Simulation summary

clean W(110) compared with amorphous HfO₂ with an OH density of 6.7 nm⁻², initial uptake of tetrakis(dimethylamido)hafnium after the inhibitor benzaldehyde (100 Pa; a layer with a one-molecule gap in each cell wherever it stays), precursor at 10 Pa; transition-state theory on rev-vdW-DF2//r²SCAN+rVV10 (no better than guessing on published processes) (remark: this method missed its lab check on sticking probabilities; first steps on ideal surfaces, not a film's selectivity; one patch of a glass that a learned potential made; this approach missed its lab check on selectivity; uptake on W(110) may be too high); log10 of the uptake rate ratio of W(110) to HfO₂ at 150 °C 0.0; log10 of the uptake rate ratio of W(110) to HfO₂ at 250 °C 0.0; log10 of the uptake rate ratio of W(110) to HfO₂ at 350 °C -0.1